crystal & symmetry & system & method & result \\
\hline
CsMg4P2As & P4/mmm, no. 123 & arsenic-site tellurium (Te_{As}), 1 of 4 replaced & r2SCAN & lattice parameter a 4.428 Å; unit cell dimension c 10.78 Å; average distance from the dopant site to its 8 nearest neighbors 2.981 Å; volumetric strain based on volume per atom 2.079 % \\
ThPd2Ge2 & - & film with its surfaces parallel to the (100) planes, thickness ≈ 8 Å & PBEsol & lattice parameter a 4.274 Å; unit-cell edge length b 10.12 Å; mean nearest-neighbour (NN) spacing 2.598 Å; thickness between the outermost atoms 6.899 Å \\